Computed values

[LAK on r2SCAN geometries] melt-quenched amorphous InGaZnO4 (quench rate 270 K/ps), O atom (bonded to 3 In; 2.84 Å from the defect) at interstitial H (charge -1; as H on metal; nearest metals In at 1.8 Å, In at 1.9 Å, In at 2.6 Å, Zn at 3.2 Å and In at 3.6 Å) (remark: such values missed their lab check; a learned potential made the glass; usually not the lowest form at this charge): quadrupole coupling C_Q of ¹⁷O = 3.92 MHz
[r²SCAN] amorphous Ga-Zn-O with Ga:Zn = 1:1, O atom (bonded to 1 Ga and 3 Zn; 2.90 Å from the defect) at an O vacancy holding one H (charge +1; as H on metal; the missing O was bonded to 2 Ga and 2 Zn; nearest metals Ga at 1.8 Å, Zn at 2.0 Å, Ga at 2.5 Å, Zn at 2.7 Å and Zn at 2.9 Å) (remark: such values missed their lab check; a learned potential made the glass): quadrupole coupling C_Q of ¹⁷O = -2.22 MHz, field-gradient asymmetry η = 0.37